Computed values

Crystal; Space group; Case; Method; Calculated band gap [eV]; expt.
NbIr; P4/mmm; -; r2SCAN meta-GGA; 0.00; NbIr (phase not stated): band gap 0 eV (a metal, no gap)
monoclinic Ge₃Si₃N₈; Pm, #6; -; HSE06 hybrid DFT; 4.89; -
monoclinic GaCoNa₂O₄; C2/m, #12; [010] axis strained uniaxially by +1.6%; HSE03; 3.97; -
gallium nitride (GaN); -; -; r2SCAN meta-GGA; 2.31; band gap 3.4 eV (bulk)